Simulation summary

* Ta9W3Fe14 (space group R3m): r²SCAN largest atomic magnetic moment 2.62 μ_B, saturation magnetisation μ_0M_s 0.01 T, spin polarization ratio at the Fermi energy (absolute value) 2 %, FM stabilisation energy against the most favourable competing order -23 meV per magnetic atom
* KSrLaTi$_2$ReO$_9$ (space group P3c1): r²SCAN+U shear modulus μ 98 GPa, modulus of elasticity in tension 251 GPa
* SrScRhS4 (space group P21/m): r²SCAN computed E$_{gap}$ 1.06 eV
* Co$_3$Pt$_2$O$_7$ (cobalt platinum oxide) (space group P3): r²SCAN shear modulus μ 107 GPa, modulus of elasticity in tension 278 GPa
* CoTi$_2$Te$_5$ (cobalt titanium telluride) (space group P$\bar{3}$1m): r²SCAN+rVV10 (remark: the magnetic order is undecided) net magnetic moment μ 0.04 μB/atom
* VBN$_2$ (space group R3m): r²SCAN heat of formation -0.94 eV/atom
* HoTi$_3$Sn intermetallic (space group P4/nmm): r²SCAN volume 21.1 Å³/atom
* LiNbO3-type zinc metagermanate (space group R3c): r²SCAN net magnetic moment μ 0.00 μB/atom
* ScCoPdIn intermetallic (space group F$\bar{4}$3m): r²SCAN computed E$_{gap}$ 0.00 eV
* cristobalite-like boron phosphate: r²SCAN heat of formation -2.47 eV/atom
* NaRu$_3$P$_4$ (sodium ruthenium phosphide) (space group P$\bar{6}$m2), no spin: r²SCAN+rVV10 heat of formation -0.26 eV/atom
* Ca$_2$Ag$_2$SiO$_5$ (space group C2): r²SCAN heat of formation -2.32 eV/atom
* (NH$_4$)$_2$KSiF$_7$ (space group P2$_1$2$_1$2$_1$): r²SCAN calculated density 2.25 g/cm^3, signed distance to the hull of all other phases (positive above) 4 meV atom⁻¹, cohesive energy of the solid 3.98 eV/atom
* Lu$_2$RuO$_5$ (lutetium ruthenium oxide) (space group Pnma): r²SCAN heat of formation -2.70 eV/atom
* Zn$_2$MoSiN$_4$ (space group Pc): r²SCAN calculated density 6.23 g/cm^3, signed distance to the hull of all other phases (positive above) 54 meV atom⁻¹, cohesive energy of the solid 4.70 eV/atom
* AgCrVO$_4$ (silver chromium vanadium oxide) (space group P$\bar{1}$): r²SCAN+U volume 13.3 Å³/atom